{"formula": "Ni3Pt", "sg": "Pmmm", "case": "(101) surface", "xc": "r²SCAN", "work function [eV]": 4.97}
{"formula": "HfCuSi2(113) slab", "sg": "P4/nmm, No. 129", "xc": "r²SCAN", "work function [eV]": 4.14}